Calculated properties

bare (111)-oriented rhodium surface, surface Rh atom (bonded to H and 9 Rh, and to C of the adsorbate; 0.2 Å above the adsorbate-free surface's top heavy atom) beside reacted HCOOH (split into CHO2 (on Rh) and H (on Rh)), coverage 1.01 × 10¹⁴ cm⁻²
functional: RPBE ΔSCF on r²SCAN+rVV10 geometries
remark: other products may be lower
Rh 3d5/2 XPS peak position on a Fermi-referenced binding-energy scale calibrated with one measured line: 307.32 eV
ΔEB(Rh 3d5/2) relative to the substrate line: 0.10 eV